First-principles data

formula; symmetry; system; functional; remark; result
CdZnS2; Pmc21; -; BEEF-vdW; -; calculated minimum vertical band gap 1.619 eV
ordered In0.75Ga0.25Se; Cm, monoclinic; point defect Ge_In (site 3 of 3), 1 in 12; HSE06+D3(BJ); doubtful: it includes the strain energy of another functional's geometry; substitution energy 1.62 eV